Nb3Au on AlN(10-10) was studied in r2SCAN meta-GGA, where its energy per unit interface area equals 1.91 J/m^2.

Within r2SCAN+rVV10, R$\bar{3}$c Ga$_2$O$_3$(0001) with a R$\bar{3}$m Bi$_3$Se$_4$(0001) overlayer (remark: this method failed a lab check: work of separation) is found to have a work of separation W$_{sep}$ of 0.40 J/m^2.

Cmc2$_1$ SrBi$_2$Ta$_2$O$_9$(100) with a P4/nmm LaCuOS(001) overlayer was studied in r2SCAN+rVV10, where its minimum distance across the interface d$_{min}$ equals 1.95 Å and its interface dipole Δ equals -1.16 eV.

Within r2SCAN+rVV10, the TiN(001)/Ti-terminated 211 MAX-structured Ti$_2$AlC(0001) interface is found to have a work of separation W$_{sep}$ of 2.94 J/m^2, a W$_{ad}$ (capped at 2γ_metal) of 2.94 J/m^2, a contact angle of 50 degrees and an interfacial spacing d of 2.11 Å.